* CrCmO4Cl (space group C2/m): r2SCAN shifted to the HSE06 gap refractive index along the b axis at 589 nm 2.17, principal refractive index at 589 nm (axis inclined 11° to c) 2.29, refractive index at 589 nm for light polarized at 26° to a 2.35
* PrCo8P5 (space group Pmmn): r2SCAN volume per atom 12.2 Å3/atom
* NbAs (niobium arsenide) (space group P-6m2): r2SCAN modulus of the arsenic nuclear quadrupole coupling e²Qq/h 12.6 MHz, maximum arsenic nuclear quadrupole resonance (NQR) frequency 6.28 MHz
* NaCoFeF6 (space group P-31c): r2SCAN+U volume per atom 12.8 Å3/atom
* C18H8F2S2 (space group P21/c): r2SCAN+SOC spin splitting ΔEVB 0.00 meV, coefficient α of the SOC-induced valence-band spin splitting 0.00 eV Å, conduction-band spin splitting Δc 0.00 meV, CB spin-splitting coefficient α 0.00 eV Å
* Ba5Sb2 (space group C2/c): r2SCAN+rVV10 volume per atom 47.4 Å3/atom
* ordered PdIn0.25Ga0.75 (space group R3): r2SCAN ρλ along the worst axis 17.0 ×10⁻¹⁶ Ω m²
* Li4Cu3AcF12 (space group Im-3): r2SCAN+U ħω_p (intraband, unscreened) 0.15 eV, position of the lowest plasmon resonance 21.98 eV, interband transition threshold 8.92 eV, solar absorptance of an opaque sample 94 %, daylight transmittance of a 10 nm film 99 %, absorptive part ε2 of the interband dielectric function averaged from 800 to 2500 nm 0.00
* Os2MnAl (space group Fm-3m): r2SCAN plasma frequency 2.94 eV, rms band velocity at the Fermi level 3.45 ×10⁵ m/s, λ × ρ0 21.1 ×10⁻¹⁶ Ω m²
* CdRhF5 (space group C2/c): HSE06 calculated direct gap Eg^dir 3.16 eV, calculated Eg^SOC 3.15 eV
* NaPF6 (space group Fm-3m): r2SCAN shifted to the HSE06 gap direct absorption onset at α = 10 μm⁻¹ 11.17 eV, α_dir(589 nm) 0.00 per μm, maximum theoretical PV efficiency for a 0.5-micrometer-thick absorber (direct absorption only) 0.0 %
* Rb3Ac2US6 (space group C2/m): r2SCAN+rVV10 volume per atom 31.3 Å3/atom
* ScRhAgAu (space group Pmmm): r2SCAN Bader partial charge averaged over Sc sites 1.65 e, Bader partial charge averaged over Rh sites -0.65 e, Bader partial charge averaged over Ag sites -0.19 e, Bader partial charge averaged over Au sites -0.81 e
* BaCu2BiSb (space group P4/nmm): r2SCAN+rVV10 Cu–Sb nearest-neighbor distance 2.59 Å, Cu–Bi nearest-neighbor distance 2.80 Å, Ba–Cu nearest-neighbor distance 3.44 Å
* LaZn2Sb2 (space group Cmcm): r2SCAN ρλ along the worst axis 242 ×10⁻¹⁶ Ω m²
* TaVAl (space group Amm2): r2SCAN (remark: metallic, and in good metals electrons carry most of the heat) bulk-to-shear modulus ratio 1.89, P-wave velocity VP 5.65 km/s, shear sound velocity 3.15 km/s, average sound speed v_avg 3.50 km/s, characteristic Debye temperature Θ 420 K, κL,min 1.1 W m⁻¹ K⁻¹
* Al4Cr2O9 (space group P-3c1): r2SCAN+U shifted to the HSE06 gap direct absorption onset at α = 1 μm⁻¹ 5.46 eV, calculated offset of the absorption onset above the band gap 0.07 eV, direct absorption onset at α = 10 μm⁻¹ 5.57 eV, α_dir(589 nm) 0.00 per μm, maximum theoretical PV efficiency for a 0.5-micrometer-thick absorber (direct absorption only) 0.0 %
* PdCu2Ag (space group P4/mmm): r2SCAN real part of the dielectric function at 633 nm -9.4, imaginary dielectric function ε2(633 nm) 15
* Rb4H2IBr (space group P2/m): r2SCAN+rVV10 out-of-plane (⊥ ab) electron effective mass m* 0.38 mₑ, conduction-band effective mass along a 0.57 mₑ, effective mass of electrons along the crystallographic b axis 0.57 mₑ
* K2RuW3O12 (space group R-3m): HSE06 calculated direct gap Eg^dir 1.68 eV
* GdNiGa4 (space group Cmcm): r2SCAN Bader partial charge averaged over Gd sites 1.46 e, Bader partial charge averaged over Ni sites -0.74 e, Bader partial charge averaged over Ga sites -0.18 e
* BaNiIr2 (space group R-3m): r2SCAN volume scaling exponent of the magnetic moment 1.71, B 94.2 GPa
* TlP3O9 (space group Cc): HSE06 calculated energy band gap 4.80 eV
* LaRu2GeN (space group Cmcm): r2SCAN N(EF) 0.46 per eV per atom
* KPdCl2F (space group P4/mmm): r2SCAN number of 2p electrons per fluorine atom in filled states 5.7, VBM-referenced center of mass of the occupied F 2p partial DOS -3.69 eV
* Ba2PdGe2 (space group C2/m): r2SCAN Ba-5d N(EF) per eV per Ba atom 0.34, Pd-4d N(EF) per eV per Pd atom 0.20, Ge-4s N(EF) per eV per Ge atom 0.008, Ge-4p N(EF) per eV per Ge atom 0.53
* K3Tm3NpS8 (space group R-3m): r2SCAN+rVV10 Bader partial charge averaged over K sites 0.82 e, Bader partial charge averaged over Tm sites 1.98 e, Bader partial charge averaged over Np sites 2.03 e, Bader partial charge averaged over S sites -1.30 e
* CaC (space group C2/m): r2SCAN+rVV10 daylight transmittance of a 10 nm film 73 %, hyperbolic spectral bandwidth Δ(ħω) 0.63 eV, absorptive part ε2 of the interband dielectric function averaged from 800 to 2500 nm 10
* dhcp iron monohydride (space group P63/mmc): r2SCAN volume per atom 6.8 Å3/atom
* CuSnP (space group P-6m2): r2SCAN formation enthalpy 0.08 eV atom⁻¹
* Li4Ce3YSe8 (space group R-3m): r2SCAN number of 5d electrons per cerium atom in filled states 1.8, number of 4f electrons per cerium atom in filled states 1.2, VBM-referenced center of mass of the occupied Ce 4f partial DOS -0.27 eV, number of 4d electrons per yttrium atom in filled states 1.7, number of 4p electrons per selenium atom in filled states 4.8, VBM-referenced center of mass of the occupied Se 4p partial DOS -2.90 eV
* Mn2ZrWO8 (space group Cmmm): r2SCAN+U W–O nearest-neighbor distance 1.90 Å, Mn–O nearest-neighbor distance 1.93 Å, Zr–O nearest-neighbor distance 2.06 Å